Calculated properties

- Ti-Al-Cu compound TiAl₂Cu₂ [R3̄m, no. 166]: r²SCAN (remark: doubtful: it includes the strain energy of another functional's geometry) energy of mixing from TiCu4 and TiAl4 in the I4/m structure -35.84 meV/atom